1. BaY(BO3)2 (R-3): r2SCAN meta-GGA bulk modulus B 77 GPa
2. La2YSbO7 (Imma): r2SCAN meta-GGA bulk modulus B 156 GPa
3. Ta2NiSe6 (C2/m): r2SCAN+rVV10 bulk modulus B 42 GPa
4. Li(NH3)I (Cmc21): r2SCAN+rVV10 bulk modulus B 14 GPa
5. LaMgIn4O8 (R3m): r2SCAN meta-GGA bulk modulus B 136 GPa
6. Co2GaGe (P4/mmm): r2SCAN meta-GGA bulk modulus B 182 GPa
7. MnRh5Cu2 (I4/mmm): r2SCAN meta-GGA bulk modulus B 217 GPa
8. Co2RhAl3 (P4/mmm): r2SCAN meta-GGA bulk modulus B 193 GPa